When LiNbIrAl (F-43m) is calculated with DFT-r2SCAN, the K0 is 181 GPa.